{"compound": "a-Al2O3", "system": "reaction Al-O + HF → Al-F + H-O of one molecule with one Al-O bond, at one 1.85 Å bond picked for a low transition state, with the attacked Al bonded to 5 O, and the leaving O to 3 Al at angles of 92° and 145° to the bond", "method": "PBE0-D3(BJ) on r2SCAN+rVV10 geometries", "remark": "barely checked against measurements; a learned potential made the glass; probably about 0.2 eV too low, to judge by coupled cluster on molecules; the search is unsure in glasses with a metal; the attacked bond doesn't fully break", "energy of the transition state with respect to the separated reactants (free molecule and glass) [eV]": -0.34, "ΔE‡ relative to the molecule's lowest minimum beside the bond [eV]": 0.06}
{"compound": "a-HfO2 with a surface OH coverage of 6.7 per nm²", "system": "reaction O-H* + HfCl4 → O-HfCl3* + HCl at a full inhibitor layer of aniline (bound by aniline + OH* → C6H6N* + H2O; 4.2 per nm²), 1.19 nm² cell", "method": "optB88-vdW//r2SCAN+rVV10", "remark": "not checked against measurements; one patch of a glass that a learned potential made", "transition-state energy relative to the separated reactants [eV]": 0.60, "transition-state energy relative to the adsorbed state [eV]": 1.24, "transition-state energy difference between the inhibited and uninhibited surfaces (inhibited − uninhibited, each at its best site) [eV]": 2.09, "ΔEr for forming the adsorbed products from the non-interacting reactants [eV]": -0.68, "energy of the separated products relative to the separated reactants [eV]": -0.37}
{"compound": "a-SiO2 with a surface OH coverage of 4.1 per nm²", "system": "reaction O-[C4H12NSi]* + HfI4 → O-HfI3* + [C4H12NSi]I at a full inhibitor layer of bis(dimethylamino)dimethylsilane (bound by SiMe2(NMe2)2 + H* → SiC4H12N* + C2H7N; 2.1 per nm²), less one molecule per cell,, 1.45 nm² cell", "method": "HSE06-D3(BJ)//r2SCAN+rVV10", "remark": "not checked against measurements; one patch of a glass that a learned potential made; the reference layer relaxed to a lower form; the slab has a lower form", "transition-state energy relative to the separated reactants [eV]": 0.63, "transition-state energy relative to the adsorbed state [eV]": 1.75, "ΔEr for forming the adsorbed products from the non-interacting reactants [eV]": -0.59, "energy of the separated products relative to the separated reactants [eV]": 0.21}
{"compound": "bare W(110) surface", "system": "reaction Ta(NtBu)(NMe2)3 → C10H26N4Ta* + H* (by C-H scission; Ta(NtBu)(NMe2)3 = (tert-butylimido)tris(dimethylamido)tantalum) at a full inhibitor layer of aniline (bound by aniline → C6H6N* + ½ H2; 2.0 per nm²), 1.48 nm² cell", "method": "optB88-vdW//r2SCAN+rVV10", "remark": "not checked against measurements", "transition-state energy relative to the separated reactants [eV]": -0.56, "transition-state energy relative to the adsorbed state [eV]": 0.70, "transition-state energy difference between the inhibited and uninhibited surfaces (inhibited − uninhibited, each at its best site) [eV]": 2.71, "ΔEr for forming the adsorbed products from the non-interacting reactants [eV]": -1.33}
{"compound": "amorphous Si3N4 with 4.3 NH2 and 4.3 NH per nm²", "system": "reaction N-H* + Mo(NMe2)4 → N-Mo(NMe2)3* + HNMe2 (Mo(NMe2)4 = tetrakis(dimethylamido)molybdenum) at a full inhibitor layer of acetic acid (bound by AcOH + NH2* → C2H3O2* + NH3; 4.3 per nm²), 1.16 nm² cell", "method": "HSE06-D3(BJ)//r2SCAN+rVV10", "remark": "not checked against measurements; its edge-sharing tetrahedra may be unusually reactive; one patch of a glass that a learned potential made; the slab has a lower form", "transition-state energy relative to the separated reactants [eV]": 1.45, "transition-state energy relative to the adsorbed state [eV]": 2.19, "transition-state energy difference between the inhibited and uninhibited surfaces (inhibited − uninhibited, each at its best site) [eV]": 1.65}
{"compound": "bare Ru(0001) surface", "system": "reaction [C4H11O3P]* + Ru(PhEt)(Et-chd) → [C4H11O3P]Ru(PhEt)* + Et-chd (Ru(PhEt)(Et-chd) = (1-ethyl-1,4-cyclohexadiene)(ethylbenzene)ruthenium) at a full inhibitor layer of butylphosphonic acid (bound by BuPO3H2 → PC4H10O3* + ½ H2; 5.7 per nm²), 1.57 nm² cell", "method": "r2SCAN+rVV10", "remark": "not checked against measurements; from a constrained structure, not a true saddle; its electronic state is in doubt; the reference layer relaxed to a lower form", "transition-state energy relative to the separated reactants [eV]": 6.24}